DFT results

gas-phase dissociative electron attachment e⁻ + InEtCl → InCl + C2H5⁻ by PBE0-D3(BJ)//ωB97X-D3(BJ) (remark: not checked against measurements) → thermodynamic energy threshold E_thr at 0 K 0.85 eV
the gas-phase dissociative electron attachment e⁻ + CuMe2 → CuMe⁻ + CH3 by CCSD(T)//ωB97X-D3(BJ) (remark: not checked against measurements) → thermodynamic energy threshold E_thr at 0 K 0.71 eV
gas-phase dissociative electron attachment e⁻ + HfCpF → HfF + Cp⁻ by CCSD(T)//ωB97X-D3(BJ) (remark: not checked against measurements) → thermodynamic energy threshold E_thr at 0 K 2.41 eV
gas-phase dissociative electron attachment e⁻ + MoO2Cl(OtBu) → MoO2Cl⁻ + OtBu by PBE0-D3(BJ)//ωB97X-D3(BJ) (remark: not checked against measurements; a ground state's spin is unsure) → thermodynamic energy threshold E_thr at 0 K 1.80 eV
gas-phase dissociative electron attachment e⁻ + Ta(NtBu)Cl3 → TaCl3 + NtBu⁻ by B2GP-PLYP-D3(BJ)//ωB97X-D3(BJ) (remark: not checked against measurements; a ground state's spin is unsure) → thermodynamic energy threshold E_thr at 0 K 6.40 eV
gas-phase dissociative ionization e⁻ + In(CH2Ph)Cl2 → InCl2 + CH2Ph⁺ + 2 e⁻ by r²SCAN-D4//ωB97X-D3(BJ) (remark: not checked against measurements) → thermodynamic energy threshold E_thr at 0 K 9.22 eV
gas-phase DEA reaction SiOCl + e⁻ → SiCl + O⁻ by r²SCAN-D4//ωB97X-D3(BJ) (remark: not checked against measurements) → thermodynamic energy threshold E_thr at 0 K 4.33 eV
gas-phase dissociative electron attachment e⁻ + Rh(hfac)(C2H4) → Rh(C2H4) + hfac⁻, hfac: hexafluoroacetylacetonato by B2GP-PLYP-D3(BJ)//ωB97X-D3(BJ) (remark: not checked against measurements) → thermodynamic energy threshold E_thr at 0 K -0.25 eV
dissociative (e,2e) reaction of gas-phase SO2Cl2 leading to neutral SOCl2 and the O⁺ ion by B2GP-PLYP-D3(BJ)//ωB97X-D3(BJ) (remark: not checked against measurements) → thermodynamic energy threshold E_thr at 0 K 17.55 eV
gas-phase dissociative electron attachment e⁻ + nPrNH2 → NH2CH2CH2 + CH3⁻, parent molecule: propylamine by ωB97M-V//ωB97X-D3(BJ) (remark: not checked against measurements) → thermodynamic energy threshold E_thr at 0 K 3.74 eV
gas-phase DEA reaction ZrCl3(NCO) + e⁻ → ZrCl2(NCO) + Cl⁻ by ωB97M-V//ωB97X-D3(BJ) (remark: not checked against measurements) → thermodynamic energy threshold E_thr at 0 K 1.33 eV
dissociative (e,2e) ionization of gas-phase Si(NCO)2 to NCO⁺ and neutral Si(NCO) by CCSD(T)//ωB97X-D3(BJ) (remark: not checked against measurements) → thermodynamic energy threshold E_thr at 0 K 16.43 eV
the gas-phase dissociative ionization e⁻ + SiFBr → SiF + Br⁺ + 2 e⁻ by B2GP-PLYP-D3(BJ)//ωB97X-D3(BJ) (remark: not checked against measurements) → thermodynamic energy threshold E_thr at 0 K 15.54 eV
gas-phase electron-impact dissociative ionization Sn(O2CH) + e⁻ → Sn⁺ + O2CH + 2e⁻ by PBE0-D3(BJ)//ωB97X-D3(BJ) (remark: not checked against measurements) → thermodynamic energy threshold E_thr at 0 K 11.14 eV
gas-phase dissociative electron attachment e⁻ + GeH3(NHMe) → GeH2(NHMe) + H⁻ by ωB97M-V//ωB97X-D3(BJ) (remark: not checked against measurements) → thermodynamic energy threshold E_thr at 0 K 2.61 eV
gas-phase dissociative electron attachment e⁻ + ZnEtBr → ZnEt⁻ + Br by PBE0-D3(BJ)//ωB97X-D3(BJ) (remark: not checked against measurements) → thermodynamic energy threshold E_thr at 0 K 3.34 eV